Nb3MoC2N2 (P3m1) by SevenNet-0 (machine-learned potential) → bulk modulus 267 GPa
NiMn3Lu2Ge4 (C222) by PBEsol → energy of mixing from LuMn2Ge2 and LuNi2Ge2 in the I4/mmm structure 25.66 meV/atom, Poisson's ratio (Hill average) 0.302, longitudinal speed of sound in a polycrystal 4.788 km/s, transverse speed of sound in a polycrystal 2.551 km/s, elastic Debye temperature 340.2 K
chalcostibite CuSbS2, -1% uniaxial strain along [001] by PET-OMat-S (machine-learned potential) → energy relative to the unstrained cell 0.360 meV/atom, uniaxial stress, positive in tension -0.538 GPa
1T-HfS2 (P-3m1) by HSE06+D3(BJ) → calculated band gap 1.85 eV [lab value: band gap 2.0 eV (indirect)]